Simulation summary

Calculations on CsCl-type NiMn with DFT-PBEsol (remark: without LO-TO splitting) yield an ω_max(Γ) of 257 1/cm. Calculations on SrPbTi2O6 in I4mm with MACE-MPA-0 (machine-learned potential) (remark: without LO-TO splitting) yield an ω_max(Γ) of 793 1/cm.